We ran PW6B95-D3(BJ)//ωB97X-D3(BJ) on the reactant complex of the gas-phase reaction Hf(N(CH3)2)3Cp + HOSiH2OSiH2OH → Hf(OSiH2OSiH2OH)(N(CH3)2)2Cp + HN(CH3)2 (singlet; path: direct proton transfer from the second OH; second reactant: a molecular model of a pair of neighbouring silanols; surface modeled: silica) (remark: not checked against measurements) and found that its enthalpy at 298 K with respect to the infinitely separated reactants is -83.4 kJ/mol. When a surface Hf atom (bonded to 4 F and 4 O; 2.2 Å below the adsorbate-free surface's top heavy atom) beside intact adsorbed SiH3(NiPr2) on fluorinated monoclinic HfO2(-111), with 18.3 F per nm² (coverage 0.76 per nm²) is calculated with r2SCAN on r2SCAN+rVV10 geometries (remark: the surface is metastable, as it has a lower form; a bond of the surface opens; less sure, as electrons probably drifted into a level that the hole pulls down), the Bader atomic charge q(Hf) in the core-hole final state, hole charge counted is 2.80 e. We ran optB88-vdW//rev-vdW-DF2 on the reaction SiI3* → SiI2* + I* on Si-terminated hexagonal MoSi2(10-11) (remark: not checked against measurements; the surface itself rearranges; an adsorbate has partly split) and found that its energy of reaction with all species adsorbed separately is -0.79 eV. We ran r2SCAN on Si dangling bond with two Si and one O back bonds near the Si(001)/HfSiO4 interface (0.7 Å into the Si from interface 1, the upper (001) face of Si against HfSiO4, total charge 0, reaction: among the atoms of Si• + HCl, a step that breaks O-Hf and O-H and forms Si-H and Si-Cl) (remark: one path at one site in one model; a more direct path may be much lower; not checked against measurements) and found that its reverse activation energy is 1.27 eV.